Computed values

Task: estimate the r2SCAN+rVV10 result for the short-circuited IrO$_2$(100)/Pca2_1-Hf$_{0.5}$Zr$_{0.5}$O$_2$(001)/IrO$_2$(100) heterostructure with each electrode terminated by its O plane (8 cation planes thick, ordered alloy, rutile IrO2 strained to fit the film, abrupt single-domain model, polarization counted from cubic fluorite, with 1/2 O removed and 1/2 F added for each outermost cation at its top interface, polarized toward the top interface, at the interface that the polarization points toward) (remark: not checked against measurements; an electrode reconstructed; the film became distorted at an interface; the film reconstructed here).
Answer: 2D density of O(film)···Ir(electrode) close contacts 3.8 per nm², shortest distance from a film oxygen atom to an electrode iridium atom 2.03 Å, mean separation of film O and electrode Ir atoms in contact across the interface 2.04 Å, 2D density of Hf(film)···O(electrode) close contacts 6.3 per nm², shortest distance from a film hafnium atom to an electrode oxygen atom 2.07 Å and mean separation of film Hf and electrode O atoms in contact across the interface 2.12 Å